Computed values

zinc-blende ZnO, +1.5% [001] uniaxial strain by GGA-PBEsol -> energy relative to the unstrained cell 0.393 meV/atom, uniaxial stress, positive in tension 0.861 GPa
GeSiC2 (P-6m2) by GFN1-xTB (tight binding) (remark: doubtful: it relaxed to a cell whose proportions differ from the given one's by over 8%) -> volume 18 Å³/atom
Ba2BeN2 (I4/mmm), -0.75% [100] uniaxial strain by PBEsol+D3(BJ) -> volume 19 Å³/atom
pyrite-type CoPS by LDA (VWN) -> theoretical band gap 1.1 eV [lab value: CoPS (pyrite-type derivative, tetragonal): band gap 0.4 eV (298 K)]